formula  system  method  remark  electronic energy of the first intermediate relative to the separated reactants (adduct) [kJ/mol]
the aqueous cleavage of the B-N bond of B(OH)2-NHBH2 (a cluster model of boron nitride) by water (helped by H3PO4)  3 further explicit waters, etchant at 1 mol/L, associative path  ωB97M-V/SMD//B3LYP-D4  this method missed its lab check  1.0